Computed values

| crystal | space group | system | functional | result |
|---|---|---|---|---|
| 3R-CuLaO2 | - | Te substituting for Cu (Te_Cu), doped with 25% tellurium | HLE17 | theoretical widest band gap in the vicinity of the Fermi level 1.693 eV; theoretical HOMO-LUMO energy gap ΔEHL 0.000 eV |
| Ru3TiP2 | Pmc21 | - | DFT (PBEsol) | minimum optical phonon frequency ω_min at the Γ point (imaginary modes negative) 97.08 cm⁻¹ |
| CuMo | P4/mmm | vanadium substituting for Mo, 1 in every 16 substituted | DFT (PBEsol) | DOS near EF (about ±0.4 eV) 0.693 states/eV per atom |
| Au2Cu2SnSb | I4mm | (100) surface, 8.3 Å film | DFT (PBEsol) | theoretical band gap 0.00 eV |